Calculated properties

At the PET-MAD-S 1.6 (machine-learned potential) level, tetragonal TiMoGe2 (No. 99) shows a volume of 16 Å³/atom.
At the DFT-PBEsol level, cubic AlB3P4 (No. 215) shows a highest zone-centre vibration of the computed cell of 698.0 cm⁻¹ and an energy of mixing from BP and AlP in the F-43m structure of 258.6 meV/atom.
According to DFT-PBEsol, tetragonal TiAgCu2 (No. 119) has a formation energy of 0.0 eV/atom.
According to DFT-PBE, hexagonal ordered Si0.5Sn0.5 (No. 187) (+2.25% biaxial strain in the (0001) plane) has an energy relative to the unstrained cell of 10.77 meV/atom and a mean in-plane stress, positive in tension of 2.679 GPa.
At the DFT-PBEsol level, half-Heusler YPdBi (remark: without LO-TO splitting) shows a highest zone-center phonon frequency of 163 cm-1.
At the HSE03 level, CdTe shows a calculated smallest direct gap of 1.274 eV. As measured, it has a band gap of 1.45 eV (bulk).
According to DFT (LDA), B2 RuSi has a density of states within about 0.2 eV of the Fermi level of 0.112 states/eV per atom.
According to DFT-PBEsol, rhombohedral ordered Sc0.5In0.5N (No. 166) has a hole mass (harmonic mean over directions) of 0.409 m_e, a shear modulus (Hill average) of 110.3 GPa, a Young's modulus (Hill average) of 278.5 GPa, an elastic constant C11 of 385.3 GPa and an elastic constant C12 of 113.7 GPa.